With r²SCAN, we obtain for Hf3PtAl3Si2 [P-62m] a Pt–Al nearest-neighbor distance of 2.55 Å, an Al–Si nearest-neighbor distance of 2.56 Å and a Hf–Pt nearest-neighbor distance of 2.76 Å.

With r²SCAN, we obtain for Ag2Mg6Rh [P-3m1] a 450 nm reflectance of 72 %, a 550 nm reflectance of 71 %, a 633 nm reflectance of 70 % and a 650 nm reflectance of 69 %.

Calculations on LiGaBr4 (lithium tetrabromogallate) [P2_1/c] with r2SCAN+rVV10 yield a C44 of 8.7 GPa, a C55 of 10.0 GPa, a C66 of 7.0 GPa, a C15 of 2.6 GPa, a C25 of -1.0 GPa and a C35 of 0.6 GPa.

Calculations on ordered K0.625Na0.375Cl [R-3m] with r2SCAN+rVV10 shifted to the HSE06 gap yield an E_onset (direct absorption, α = 1/μm) of 6.49 eV, a calculated E_onset − Eg of 0.01 eV, an E_onset (direct absorption, α = 10/μm) of 7.19 eV, a 589 nm absorption coefficient due to k-conserving transitions of 0.00 per μm and an ideal PCE at 0.5 μm absorber thickness (direct transitions only) of 0.0 %.